Simulation summary

Calculations on Lu2GeO5 (Pnma) with DFT (r2SCAN) yield a hole mass (along b) of 1.7 m_e and a hole mass (along c) of 2.5 m_e.
Calculations on Ba8In6O17 (C2/m) with DFT (r2SCAN) yield a hole mass (along [10−1]) of 0.53 m_e, a hole mass (along b) of 6.5 m_e and a hole mass (along [101]) of 8.9 m_e.